Q: What does PBEsol give for InTaO₄ [Cmmm] ([100] axis strained by +2%, remaining dimensions unchanged)?
A: The strain-induced change in total energy is 6.692 meV atom⁻¹ and the σ (uniaxial, tension positive) is 8.958 GPa.

Q: What does r2SCAN give for inverse perovskite Ca₃SnO ([111] axis strained by -4.5%, remaining dimensions unchanged)?
A: The strain-induced change in total energy is 20.62 meV atom⁻¹ and the σ (uniaxial, tension positive) is -6.787 GPa.

Task: estimate the vdW-DF2 result for Se [P3₁21] (strained +2.25% in shear between [112̄0] and [0001]).
Answer: strain-induced change in total energy 0.825 meV atom⁻¹ and shear stress 0.366 GPa

Q: What does SCAN+rVV10 give for ordered HgS₀.₅Te₀.₅ [P4̄m2] (+1% isotropic strain within the (001) plane)?
A: The strain-induced change in total energy is 0.922 meV atom⁻¹ and the average in-plane stress (tensile positive) is 0.503 GPa.

Q: What does r2SCAN+D3(BJ) give for LaIrH₆ [R3̄m] (-2.4% isotropic strain within the (112̄0) plane)?
A: The strain-induced change in total energy is 5.568 meV atom⁻¹ and the average in-plane stress (tensile positive) is -4.150 GPa.

Q: What does MACE-MPA-0 (machine-learned potential) give for GeSi₅ [Imm2] (+2% [001] uniaxial strain)?
A: The strain-induced change in total energy is 2.194 meV atom⁻¹ and the σ (uniaxial, tension positive) is 1.744 GPa.

Q: What does r2SCAN-L give for Ba₂LaTaO₆ [R3̄] (+2.4% [11̄00] uniaxial strain) (remark: doubtful: a reported test of magnetic order or of stability may not show what is said of it)?
A: The strain-induced change in total energy is 2.118 meV atom⁻¹.

Q: What does PET-OMat-S (machine-learned potential) give for BaTiF₆ [R3̄m] (+2.4% [112̄0] uniaxial strain)?
A: The strain-induced change in total energy is 1.461 meV atom⁻¹ and the σ (uniaxial, tension positive) is 1.260 GPa.

Task: estimate the PBEsol result for GeS₂ [P3₁21] (-1.5% isotropic strain within the (0001) plane).
Answer: strain-induced change in total energy 2.007 meV atom⁻¹ and average in-plane stress (tensile positive) -0.987 GPa

Task: estimate the MEAM (force field) result for AlN [F4̄3m] (-0.75% [111] uniaxial strain).
Answer: strain-induced change in total energy 0.473 meV atom⁻¹ and σ (uniaxial, tension positive) -1.934 GPa

Q: What does PET-OMat-S (machine-learned potential) give for ordered Mg₀.₅Zn₀.₅S [R3m] (-4.5% isotropic strain within the (0001) plane)?
A: The strain-induced change in total energy is 34.57 meV atom⁻¹ and the average in-plane stress (tensile positive) is -5.996 GPa.

Task: estimate the PET-MAD-S 1.6 (machine-learned potential) result for ordered PbSe₀.₅Te₀.₅ [Pmm2] (+2.4% [010] uniaxial strain).
Answer: strain-induced change in total energy 4.966 meV atom⁻¹ and σ (uniaxial, tension positive) 1.955 GPa

Task: estimate the r2SCAN+D3(BJ) result for CdHg₅S₂Se₄ [P1] (+1% isotropic strain within the (001) plane).
Answer: strain-induced change in total energy 1.191 meV atom⁻¹ and average in-plane stress (tensile positive) 0.700 GPa

Task: estimate the r2SCAN result for Rb₂Li₂CaZnSe₄ [C222] (strained +3.38% in shear between [010] and [001]).
Answer: strain-induced change in total energy 0.593 meV atom⁻¹ and shear stress 0.204 GPa

Q: What does r2SCAN+rVV10 give for CaZr2TeO8 [Cmmm] (+3% biaxial strain in the (001) plane)?
A: The strain-induced change in total energy is 22.31 meV atom⁻¹ and the average in-plane stress (tensile positive) is 9.007 GPa.

Q: What does GFN1-xTB (tight binding) give for Sn3Ge8Pb [P3m1] (-0.75% biaxial strain in the (11-20) plane)?
A: The strain-induced change in total energy is 1.076 meV atom⁻¹ and the average in-plane stress (tensile positive) is -0.754 GPa.

Task: estimate the PBEsol result for TeS [P1] (-3% biaxial strain in the (001) plane, other dimensions held).
Answer: strain-induced change in total energy 7.734 meV atom⁻¹ and average in-plane stress (tensile positive) -1.776 GPa

Task: estimate the PBEsol result for Sr2Ga2Al2TeS7 [Cm] (+2.4% uniaxial strain along [100], other dimensions held).
Answer: strain-induced change in total energy 2.299 meV atom⁻¹ and σ (uniaxial, tension positive) 1.241 GPa

Q: What does PET-OMAD-S (machine-learned potential) give for ordered Si₀.₅Sn₀.₅ [Pmma] (+3.6% isotropic strain within the (001) plane)?
A: The strain-induced change in total energy is 15.42 meV atom⁻¹ and the average in-plane stress (tensile positive) is 2.620 GPa.

Task: estimate the mBEEF result for α-GeTe (+0.5% isotropic strain within the (0001) plane).
Answer: strain-induced change in total energy 0.788 meV atom⁻¹ and average in-plane stress (tensile positive) 0.484 GPa

Q: What does EAM (force field) give for D022 TaAl₃ ((100)-plane biaxial strain: -1.5%, cell clamped out of plane)?
A: The strain-induced change in total energy is 5.085 meV atom⁻¹ and the average in-plane stress (tensile positive) is -3.363 GPa.

Task: estimate the r2SCAN+rVV10 result for inverse perovskite Sr₃PbO (+2% isotropic strain within the (110) plane).
Answer: strain-induced change in total energy 7.399 meV atom⁻¹ and average in-plane stress (tensile positive) 2.123 GPa

Q: What does rigid-ion Morse (force field) give for Li₂O [Fm3̄m] (+1.5% [111] uniaxial strain)?
A: The strain-induced change in total energy is 0.981 meV atom⁻¹ and the σ (uniaxial, tension positive) is 2.555 GPa.

Task: estimate the GFN1-xTB (tight binding) result for cubic diamond (C) (strained +1.12% in shear between [001] and [110]).
Answer: strain-induced change in total energy 1.293 meV atom⁻¹ and shear stress 6.642 GPa

Task: estimate the PBEsol result for K3ZnF6 [P-1] (-3% biaxial strain in the (001) plane).
Answer: strain-induced change in total energy 3.029 meV atom⁻¹ and average in-plane stress (tensile positive) -1.036 GPa

Q: What does r2SCAN give for IrAsTe [Pmn2₁] (+2% isotropic strain within the (100) plane)?
A: The strain-induced change in total energy is 13.97 meV atom⁻¹ and the average in-plane stress (tensile positive) is 5.185 GPa.

Q: What does PET-OMat-S+D3(BJ) (machine-learned potential) give for BaAlGaSe4 [Ama2] (+3% uniaxial strain along [001], other dimensions held)?
A: The strain-induced change in total energy is 5.860 meV atom⁻¹ and the σ (uniaxial, tension positive) is 2.169 GPa.

Q: What does Vashishta (force field) give for 6H-SiC [P63mc] (+1% biaxial strain in the (11-20) plane)?
A: The strain-induced change in total energy is 2.905 meV atom⁻¹ and the average in-plane stress (tensile positive) is 4.412 GPa.

Q: What does LDA give for In₅GaAsPSb₄ [Cm] ([100] axis strained by +1%, remaining dimensions unchanged)?
A: The strain-induced change in total energy is 0.735 meV atom⁻¹ and the σ (uniaxial, tension positive) is 0.780 GPa.

Task: estimate the r2SCAN result for Sc₂InGaN₄ [R3m] ([0001] axis strained by +2.4%, remaining dimensions unchanged).
Answer: strain-induced change in total energy 8.136 meV atom⁻¹ and σ (uniaxial, tension positive) 9.916 GPa

Task: estimate the r2SCAN+D3(BJ) result for CdI2-type SiS₂ (-0.5% [112̄0] uniaxial strain).
Answer: strain-induced change in total energy 0.314 meV atom⁻¹ and σ (uniaxial, tension positive) -1.060 GPa

Q: What does LDA give for SrOs₂O₆ [P3̄1m] (+1% isotropic strain within the (0001) plane)?
A: The strain-induced change in total energy is 2.390 meV atom⁻¹ and the average in-plane stress (tensile positive) is 2.868 GPa.